Computed values

crystal & theory & remark & result \\
\hline
rhombohedral Al2O3 (01-12) on top of orthorhombic GdAlO3 (110) & r2SCAN+rVV10 & - & work of separation 2.31 J/m²; shortest distance across 1.78 Å; interface dipole 0.76 eV \\
cubic YMg (111) on top of hexagonal MoTe2 (0001) & r2SCAN+rVV10 & this method failed a lab check: work of separation & work of separation 0.96 J/m² \\
orthorhombic SrNbO3 (100) on top of cubic Nb (110) & r2SCAN+rVV10 & - & work of separation 2.53 J/m²; shortest distance across 2.07 Å; contact potential -1.89 eV \\
hexagonal Zr (0001) on top of trigonal Zr5Te6 (10-11) & r2SCAN+rVV10 & - & work of separation 1.91 J/m²; shortest distance across 2.73 Å; contact potential 0.31 eV \\
tetragonal TaTe4 (100) on top of hexagonal MoP (10-10) & r2SCAN+rVV10 & - & work of separation 0.54 J/m²; shortest distance across 2.68 Å; contact potential -0.60 eV \\
cubic MgS (100) on top of orthorhombic Sb2Se3 (100) & r2SCAN+rVV10 & - & work of separation 0.31 J/m²; shortest distance across 2.74 Å; interface dipole 0.07 eV \\
cubic Ge (100) on top of orthorhombic DyCl3 (001) & r2SCAN+rVV10 & - & work of separation 0.36 J/m²; shortest distance across 2.49 Å; interface dipole -0.35 eV \\
rhombohedral Ni3S2 (10-11) on top of tetragonal Zr3Te (100) & r2SCAN+rVV10 & - & work of separation 2.86 J/m²; shortest distance across 2.49 Å; contact potential 1.46 eV \\
P63/mmc Co(0001) on P63/mcm Ti5Si3(0001) & r2SCAN+rVV10 & - & work of separation 4.21 J/m²; shortest distance across 2.27 Å; contact potential 0.64 eV \\
Os (0001)/GaN (10−10) interface & r2SCAN+rVV10 & this method failed its lab check & work of separation 2.50 J/m²; work of adhesion (at most twice the metal's surface energy) 2.50 J/m²; contact angle 108 degrees \\
hexagonal TaSi2 (0001) on top of cubic Ni3Ge (111) & r2SCAN+rVV10 & - & work of separation 4.85 J/m²; shortest distance across 2.29 Å; contact potential -0.71 eV \\
cubic Ag2O (100) on top of rhombohedral KLaTe2 (10-14) & r2SCAN+rVV10 & - & work of separation 1.64 J/m²; shortest distance across 2.20 Å; interface dipole -0.16 eV \\